C5H4I2OS2 [C2/c] was studied in r2SCAN+D3(BJ)-ATM, where its heat of formation equals -0.2 eV/atom.
Fe6AlGaB [P-6] (spin-polarized, FM) was studied in PBEsol, where its heat of formation equals -0.2 eV/atom.
Rh2GeAs [Pmc21] was studied in WC (remark: doubtful: it includes the strain energy of another functional's geometry), where its heat of formation equals -0.5 eV/atom.
Within PET-MAD-S 1.6 (machine-learned potential), InGa4PAs4 [R3m] is found to have a heat of formation of -0.4 eV/atom.
Sc2PdGa2 [P4/mbm] was studied in SevenNet-l3i5 (machine-learned potential), where its heat of formation equals -0.7 eV/atom.
La2GaTe [Cmcm] was studied in PET-MAD-S 1.6 (machine-learned potential), where its heat of formation equals -1.3 eV/atom.
YZnPTe [R-3m] was studied in r2SCAN+D3(BJ), where its heat of formation equals -1.0 eV/atom.
Within WC, CdMg3Se4 [I-42m] (remark: doubtful: it includes the strain energy of another functional's geometry) is found to have a heat of formation of -1.1 eV/atom.
BaV3O8 [C2/m] was studied in optB88-vdW (remark: doubtful: it includes the strain energy of another functional's geometry), where its heat of formation equals -2.9 eV/atom.
Within PBEsol, ScAu3O6 [P-1] (remark: doubtful: two programs disagree under PBEsol) is found to have a heat of formation of -1.0 eV/atom.
ScIrFeB2 [I-4m2] was studied in LDA (remark: doubtful: it includes the strain energy of another functional's geometry), where its heat of formation equals -0.7 eV/atom.
Within HSE06, LaZnP [P63/mmc] (remark: doubtful: it includes the strain energy of another functional's geometry) is found to have a heat of formation of -1.0 eV/atom.
Within r²SCAN, Sc3FeO6 [R-3] (remark: not the ground state) is found to have a heat of formation of -3.3 eV/atom.
IrPtAg3Al5 [P4mm] was studied in r2SCAN+rVV10 (remark: doubtful: it includes the strain energy of another functional's geometry), where its heat of formation equals -0.4 eV/atom.
Within r²SCAN, Sr2ZrTiO6 [C2/m] is found to have a heat of formation of -3.5 eV/atom.
Within PBEsol, HfNi4Zn [F-43m] is found to have a heat of formation of -0.4 eV/atom.
Within LDA, Cs3SnSb3 [Cm] (remark: doubtful: it includes the strain energy of another functional's geometry) is found to have a heat of formation of -0.4 eV/atom.
HfGeSeTe3 [Cmc21] was studied in MS1 (remark: doubtful: it includes the strain energy of another functional's geometry), where its heat of formation equals -0.6 eV/atom.
C6H8Cl2N2Pd [P2/c] was studied in SevenNet-l3i5 (machine-learned potential) (remark: doubtful: it includes the strain energy of another functional's geometry), where its heat of formation equals -0.3 eV/atom.
Within PBEsol, Fe4Pt3Pd [C2/m] is found to have a heat of formation of -0.2 eV/atom.
Na3VTe4 [R3m] was studied in MACE-MPA-0+D3(BJ) (machine-learned potential), where its heat of formation equals -0.5 eV/atom.
Within r²SCAN, Sc4PtZnAlGa [R3m] is found to have a heat of formation of -0.7 eV/atom.
Mg2ZnCdO4 [C2/m] was studied in RPA@r2SCAN, where its heat of formation equals -2.2 eV/atom.
Ag2CdGeSe3Te [Cm] was studied in MACE-MPA-0 (machine-learned potential), where its heat of formation equals -0.3 eV/atom.
MgCd3Se2Te2 [Cmmm] was studied in LDA, where its heat of formation equals -0.5 eV/atom.
Li2Sn3PbTe6 [C2/m] was studied in vdW-DF-cx (remark: doubtful: it includes the strain energy of another functional's geometry), where its heat of formation equals -0.5 eV/atom.
Ag3CuIn4Te8 [P-4] was studied in PET-OMat-S+D3(BJ) (machine-learned potential), where its heat of formation equals -0.2 eV/atom.
Ba2ZnSeO6 [Fm-3m] was studied in MACE-MPA-0 (machine-learned potential), where its heat of formation equals -1.9 eV/atom.
Within LDA, BaRu3Cu2 [P6/mmm] is found to have a heat of formation of 0.4 eV/atom.
Nb3CrAl2C2 [P3m1] was studied in vdW-DF2 (remark: doubtful: it includes the strain energy of another functional's geometry), where its heat of formation equals -0.3 eV/atom.
TaNb2Si6 [I212121] (ordered, space group I212121, 67% unlike pairs) was studied in LDA (remark: doubtful: it includes the strain energy of another functional's geometry), where its heat of formation equals -0.6 eV/atom.
RhNi3Cu3Al [R3m] was studied in PET-OMat-S (machine-learned potential), where its heat of formation equals -0.1 eV/atom.